First-principles data

At the r2SCAN level, an O atom (bonded to 4 In at 2.06 to 2.32 Å) in a-In-Ga-O (cation ratio In:Ga = 3:1) (defect-free, quenched sample 2) (remark: such values missed their lab check; a learned potential made the glass) shows a C_Q(¹⁷O) of 1.71 MHz and an electric-field-gradient (EFG) asymmetry η of 0.80.

According to r2SCAN, an O atom (bonded to 2 In and 1 Ga; 3.24 Å from the defect) at interstitial H (charge +1; as a hydroxyl; nearest metals In at 2.5 Å, Zn at 2.6 Å, In at 2.6 Å, Zn at 2.7 Å and Ga at 2.9 Å) in a-InGaZnO4 at a low density of 5.53 g/cm³ (remark: such values missed their lab check; a learned potential made the glass; includes a lasting rearrangement of the glass) has a C_Q(¹⁷O) of 4.65 MHz and an electric-field-gradient (EFG) asymmetry η of 0.32.

At the r²SCAN with semicore states level, an O atom (bonded to 3 In and 1 Ga at 1.92 to 2.41 Å) in a-InGaZnO (In:Ga:Zn = 5:1:3) (defect-free, quenched sample 3) (remark: such values missed their lab check; a learned potential made the glass) shows a C_Q(¹⁷O) of -2.06 MHz.

According to r²SCAN with semicore states, an O atom (bonded to 1 Ga and 2 Zn at 1.89 to 1.97 Å) in a-InGaZnO (In:Ga:Zn = 4:2:3) (defect-free, quenched sample 3) (remark: such values missed their lab check; a learned potential made the glass; the sign means little, as η is near 1) has a C_Q(¹⁷O) of 3.20 MHz.